DFT results

Compound & Case & Functional & Remark & 1-sigma scatter of the Zn 2p core-electron binding energy shift (ΔCEBE) across 5 sites where the atom concerned is zinc [eV] \\
\hline
amorphous indium gallium zinc oxide with an atomic ratio of In:Ga:Zn = 4:1:1 & nearest metal to an H on metal at interstitial H (charge -1) & HSE06 ΔSCF on r2SCAN geometries & not checked against measurements; a learned potential made the glass; some sites include a lasting rearrangement of the glass; most sites probably have a lower form & 0.11 \\